formula  symmetry  system  functional  remark  smallest-magnitude principal value of the ⁹⁹Tc hyperfine tensor [MHz]  ⁹⁹Tc HFC tensor principal component (intermediate in magnitude) [MHz]  largest-magnitude principal component of the technetium-99 hyperfine interaction [MHz]  core-polarization correction to a_iso(⁹⁹Tc) [MHz]
monoclinic ZrO2  P21/c  Tc on Zr's site, charge -1, spin 1, about C1 symmetry, nucleus: Tc with 6 O at 2.00 to 2.22 Å, part of the defect and with the most spin  DFT-HSE06  transition-metal guests' couplings missed their lab check; the orbital term is left out, and may be large  -197  -391  -461  -78.3